According to r²SCAN, Ca3MgGa (Cmcm) has a spectral width of the indefinite-permittivity range of 0.00 eV and a ⟨ε2^inter⟩ (800–2500 nm) of 37.
According to r²SCAN, Y₂Ru₃Ga (R3̄m, no. 166) has a spectral width of the indefinite-permittivity range of 0.00 eV and a ⟨ε2^inter⟩ (800–2500 nm) of 53.